DFT results

According to rVV10, orthorhombic platinum silicide has a DOS near EF (about ±0.4 eV) of 0.257 states/eV per atom.
According to rVV10, TaMoS3Te (space group Imm2) has a DOS near EF (about ±0.4 eV) of 0.347 states/eV per atom.